## beta-Si3N4 (0001) (clean surface), surface Si atom (bonded to 4 N; 0.6 Å below the adsorbate-free surface's top heavy atom) beside reacted SF6 (split into F2S (on N) and 4 × F (on Si)), surface coverage 0.67 nm⁻²
HSE06 ΔSCF on r2SCAN+rVV10 geometries results
remark: its lab check passed, but had no case like this; the surface is metastable, as it has a lower form; other products may be lower
core-level Si 2p3/2 binding energy (from the vacuum level of the adsorbate-free surface, calibrated to one measured line): 107.62 eV
core-level Si 2p3/2 binding-energy shift (relative to the substrate's own line): 0.80 eV

## Si(100)-(2×1), with one F on each dimer atom, surface Si atom (bonded to F and 2 Si, and to C of the adsorbate; 1.4 Å below the adsorbate-free surface's top heavy atom; one of 2 alike) beside reacted C2H4 (inserted into a surface Si-Si bond), coverage 0.85 per nm²
HSE06 ΔSCF on r2SCAN+rVV10 geometries results
remark: other products may be lower
core-level Si 2p3/2 binding energy (from the vacuum level of the adsorbate-free surface, calibrated to one measured line): 106.99 eV
core-level Si 2p3/2 binding-energy shift (relative to the substrate's own line): 1.27 eV

## bare, unpassivated (101) surface of the anatase polymorph of TiO2, Si atom (bonded to 2 H and 2 Cl) of intact adsorbed SiH2Cl2, surface coverage 0.86 nm⁻²
r2SCAN ΔSCF on r2SCAN+rVV10 geometries results
remark: its lab check passed, but had no case like this; at best metastable, as a reacted form is lower
core-level Si 2p3/2 binding energy (from the vacuum level of the adsorbate-free surface, calibrated to one measured line): 108.38 eV

## bare alpha-quartz SiO2 (0001) with a siloxane (Si–O–Si) bridged termination, surface Si atom (bonded to 3 O, and to N of the adsorbate; 0.5 Å below the adsorbate-free surface's top heavy atom) beside the adsorbed product of the step Hf(NEtMe)4 → Hf(NEtMe)3* + NEtMe*, surface coverage 0.70 nm⁻²
PBEsol ΔSCF on r2SCAN+rVV10 geometries results
remark: its lab check passed, but had no case like this; the product may have lower forms; less sure, as electrons probably drifted into a level that the hole pulls down
core-level Si 2p3/2 binding energy (from the vacuum level of the adsorbate-free surface, calibrated to one measured line): 109.01 eV
core-level Si 2p3/2 binding-energy shift (relative to the substrate's own line): 0.28 eV

## Cl/Si0.5Ge0.5(100)-(2×1) with two Cl per dimer, one on each atom, surface Si atom (bonded to Cl and Ge, and to F and Cl of the adsorbate; 0.1 Å above the adsorbate-free surface's top heavy atom) beside reacted ClF3 (split into Cl (on Si) and 3 × F (on Si)), surface coverage 0.82 nm⁻²
r2SCAN ΔSCF on r2SCAN+rVV10 geometries results
remark: one random arrangement of the alloy; other products may be lower
core-level Si 2p3/2 binding energy (from the vacuum level of the adsorbate-free surface, calibrated to one measured line): 108.16 eV
core-level Si 2p3/2 binding-energy shift (relative to the substrate's own line): 2.85 eV
initial-state part of the Si 2p3/2 shift (relative to the substrate's own line): 1.62 eV
final-state (screening) part of the Si 2p3/2 shift (relative to the substrate's own line): 1.23 eV

## amorphous HfO2 bearing 6.7 fluorine atoms per square nanometer, Si atom (bonded to 4 Cl) of intact adsorbed SiCl4, surface coverage 0.84 nm⁻²
PBEsol ΔSCF on r2SCAN+rVV10 geometries results
remark: its lab check passed, but had no case like this; one small patch, and a learned potential made the glass; the surface is metastable, as it has a lower form; at best metastable, as a reacted form is lower
core-level Si 2p3/2 binding energy (from the vacuum level of the adsorbate-free surface, calibrated to one measured line): 109.75 eV